Calculated properties

DFT-HSE06 gives Cu<sub>2</sub>CoF<sub>9</sub> (C2/m) an electronic permittivity of 3.74, a refractive index of 1.93, a birefringence of 0.007, a reflectance below the gap of 0.101 and an electronic polarisability of 18.0 Å³ per formula unit.
r2SCAN and r2SCAN+rVV10 gives Hg<sub>2</sub>BeTe<sub>3</sub> (Cmc2<sub>1</sub>) an electronic permittivity of 10.2, an ionic permittivity of 5.63, a refractive index of 3.20, a birefringence of 0.088, a reflectance below the gap of 0.274 and an electronic polarisability of 32.3 Å³ per formula unit.
DFT-r2SCAN gives LaSiO<sub>3</sub>F (P-62c) (at T = 300 K) a cubic forces at classical thermal displacements percent of harmonic of 14, a four phonon percent of heat carrying phonons scattering of 10 and a tunnelling percent of conductivity of 20.
HSE06 + spin-orbit coupling predicts that thorium(IV) phosphide (I-43d) has a undoped conductivity over relaxation time (300 K) of 7.9e-05 ×10¹⁸ per Ω m s, a undoped conductivity over relaxation time (600 K) of 0.046 ×10¹⁸ per Ω m s and a undoped conductivity over relaxation time (900 K) of 0.48 ×10¹⁸ per Ω m s.
HSE06 + spin-orbit coupling gives tr6-calcium disilicide a undoped conductivity over relaxation time (a, 300 K) of 160 ×10¹⁸ per Ω m s, a undoped conductivity over relaxation time (a, 600 K) of 150 ×10¹⁸ per Ω m s, a undoped conductivity over relaxation time (a, 900 K) of 150 ×10¹⁸ per Ω m s, a undoped conductivity over relaxation time (c, 300 K) of 110 ×10¹⁸ per Ω m s, a undoped conductivity over relaxation time (c, 600 K) of 110 ×10¹⁸ per Ω m s and a undoped conductivity over relaxation time (c, 900 K) of 110 ×10¹⁸ per Ω m s.
r2SCAN + spin-orbit coupling predicts that n-type carriers in Mg<sub>3</sub>Se<sub>2</sub>S (Immm) has a Seebeck coefficient at 600 K (doping 1e+18 per cm³) of -536 μV/K, a Seebeck coefficient at 600 K (doping 1e+19 per cm³) of -339 μV/K, a Seebeck coefficient at 600 K (doping 1e+20 per cm³) of -157 μV/K and a Seebeck coefficient at 600 K (doping 1e+21 per cm³) of -44 μV/K.
DFT-r2SCAN gives La<sub>5</sub>P<sub>4</sub>S (Immm) a plasma energy (a) of 3.0 eV, a plasma energy (b) of 3.1 eV and a plasma energy (c) of 2.7 eV.
r2SCAN + spin-orbit coupling gives Cu<sub>2</sub>ZrTeSe<sub>2</sub> (C2/m) (remark: The undoped crystal's own electrons and holes change the coefficient by 10 μV/K or more up to 10¹⁸ per cm³ at 300 K, up to 10¹⁹ at 600 K and up to 10²⁰ at 900 K, and the second set's often at heavier doping and lower temperature too. Those values hang on the gap, and on giving electrons and holes the same relaxation time. r2SCAN usually makes a gap too narrow. HSE06 gives these bands a gap of 0.57 eV) a undoped conductivity over relaxation time (300 K) of 0.046 ×10¹⁸ per Ω m s, a undoped conductivity over relaxation time (600 K) of 0.82 ×10¹⁸ per Ω m s and a undoped conductivity over relaxation time (900 K) of 2.5 ×10¹⁸ per Ω m s.
DFT-r2SCAN gives SbB<sub>2</sub>O<sub>4</sub>F (P3<sub>2</sub>) (at T = 300 K) a cubic forces at classical thermal displacements percent of harmonic of 11, a four phonon percent of heat carrying phonons scattering of 14 and a tunnelling percent of conductivity of 13.
r2SCAN + spin-orbit coupling predicts that n-type carriers in Ba<sub>3</sub>Mg<sub>2</sub>Sb<sub>4</sub> (C2/m) (remark: The undoped crystal's own electrons and holes change the coefficient by 10 μV/K or more up to 10²⁰ per cm³ at 300 K, up to 10²⁰ at 600 K and up to 10²⁰ at 900 K, and the second set's often at heavier doping and lower temperature too. Those values hang on the overlap, and on giving electrons and holes the same relaxation time. r2SCAN can close a real gap. HSE06 gives these bands no gap) has a Seebeck coefficient at 600 K (doping 1e+18 per cm³) of -22 μV/K, a Seebeck coefficient at 600 K (doping 1e+19 per cm³) of -25 μV/K, a Seebeck coefficient at 600 K (doping 1e+20 per cm³) of -49 μV/K and a Seebeck coefficient at 600 K (doping 1e+21 per cm³) of -22 μV/K.
r2SCAN+rVV10 and r2SCAN gives Ba<sub>3</sub>Hf<sub>2</sub>Se<sub>7</sub> (I4/mmm) a strongest Raman line of 217 cm-1, a strongest Raman line percent of area of 49, a strongest Raman line efficiency of 970 ×10⁻⁹ per cm per sr, a total Raman efficiency of 2000 ×10⁻⁹ per cm per sr and a mean electronic permittivity of 7.90.
r2SCAN + spin-orbit coupling predicts that n-type carriers in CALYO (I4mm) has a Seebeck coefficient at 900 K (doping 1e+18 per cm³) of -572 μV/K, a Seebeck coefficient at 900 K (doping 1e+19 per cm³) of -374 μV/K and a Seebeck coefficient at 900 K (doping 1e+20 per cm³) of -187 μV/K.
DFT-r2SCAN gives Al<sub>5</sub>O<sub>8</sub> (P6<sub>3</sub>mc) a rms displacement along one axis at 298 K (Al) of 0.061 Å and a rms displacement along one axis at 298 K (O) of 0.064 Å.
HSE06 + spin-orbit coupling predicts that electrons in ZrSe3 (P21/m) has a highest power factor over relaxation time (with a coefficient of at least 100 microvolt per K, 600 K) of 51 ×10¹⁰ W/(m K² s).
r2SCAN + spin-orbit coupling gives n-type carriers in TmBi<sub>2</sub>O<sub>4</sub>Br (P4/mmm) a Seebeck coefficient at 300 K (doping 1e+18 per cm³) of -339 μV/K, a Seebeck coefficient at 300 K (doping 1e+19 per cm³) of -157 μV/K and a Seebeck coefficient at 300 K (doping 1e+20 per cm³) of -44 μV/K.
r2SCAN+U+rVV10 predicts that CsFeI<sub>3</sub> (C2/c) has a mean on site force constant (Cs) of 15 N/m, a mean on site force constant (Fe) of 58 N/m and a mean on site force constant (I) of 46 N/m.